DFT results

c-silicon, interstitial oxygen atom adjacent to arsenic on a lattice site (Oᵢ–As_{Si}), charge +1, Cs symmetry, local vibrational mode: the 2nd highest of 2, mostly of atoms other than the defect's O
functional: r2SCAN meta-GGA
harmonic wavenumber: 632 cm-1
harmonic wavenumber (64-site cell, one k-point): 640 cm-1
harmonic wavenumber (¹⁸O in place of ¹⁶O at the defect's O): 630 cm-1

a-SiO₂ surface at a coverage of 4.1 OH/nm², band of the bend of OH bonded to Si (mixed with the Si-O stretch of OH bonded to Si; the 3rd highest in wavenumber of 3 such; 2 modes per cell) at the reacting site after the step O-H* + SiMe3Cl → O-SiMe3* + HCl, 1.5 nm² supercell
functional: r2SCAN+rVV10
remark: such values missed their lab check in r2SCAN+rVV10; one small patch, and a learned potential made the glass; the product may have lower forms
harmonic wavenumber (intensity-weighted mean): 914 cm-1